r2SCAN meta-GGA run on cubic Ca6Mg2O in #225 finished: computed band gap = 0.0 eV
r2SCAN meta-GGA run on tetragonal AgCuGa2Se4 in #82 finished: mean atomic volume = 23 Å^3/atom
HSE06 hybrid DFT run on rhombohedral Na6PtAs2 in #166 finished: computed band gap = 0.5 eV
r2SCAN meta-GGA run on monoclinic Y4GaPS2 in #10 finished: elastic stiffness C44 = 70.2 GPa, elastic stiffness C55 = 66.1 GPa, elastic stiffness C66 = 48.8 GPa, elastic stiffness C15 = -13.8 GPa, elastic stiffness C25 = 21.6 GPa, elastic stiffness C35 = 1.1 GPa
r2SCAN+U run on cubic K4AgNp3O12 in #229 finished: average Bader volume per K atom = 18.4 Å3, average Bader volume per Ag atom = 16.4 Å3, average Bader volume per Np atom = 13.8 Å3, average Bader volume per O atom = 14.8 Å3
r2SCAN meta-GGA run on monoclinic La8MgCu2 in #12 finished: plasma frequency = 2.72 eV, vF,rms = 3.03 ×10⁵ m/s, ρ0 × λ = 21.2 ×10⁻¹⁶ Ω m², minimum plasma frequency = 2.40 eV, ωp,max = 2.98 eV, figure of merit ρλ along the optimal transport axis = 17.2 ×10⁻¹⁶ Ω m²
r2SCAN meta-GGA run on monoclinic Cu5FeS4 in #6 finished: highest spin moment in any atom-centred sphere = 3.34 μB
r2SCAN meta-GGA run on HfCoCu in Cmcm finished: imaginary part of the interband dielectric function at 0.5 eV = 82, imaginary part of the interband dielectric function at 0.75 eV = 42, imaginary part of the interband dielectric function at 1 eV = 31, imaginary part of the interband dielectric function at 1.25 eV = 28, imaginary part of the interband dielectric function at 1.5 eV = 29, imaginary part of the interband dielectric function at 2 eV = 23
r2SCAN meta-GGA run on TiV2Ga in P42/mmc finished: computed band gap = 0.0 eV
r2SCAN meta-GGA run on monoclinic AcPO4 in #14 finished: mean atoms-in-molecules (AIM) charge on Ac = 2.43 e, mean atoms-in-molecules (AIM) charge on P = 3.87 e, mean atoms-in-molecules (AIM) charge on O = -1.58 e
r2SCAN meta-GGA run on orthorhombic Pd3InSn2 in #63 finished: σ_abs/V for a small spherical nanoparticle in water at λ = 400–700 nm = 19 μm²/μm³, σ_abs/V for a small spherical nanoparticle in water at λ = 700–1350 nm = 5.9 μm²/μm³
r2SCAN meta-GGA run on La2RhAl7 in P-4m2 finished: hyperbolic spectral bandwidth Δ(ħω) = 0.00 eV, interband ε2 averaged over 800–2500 nm = 43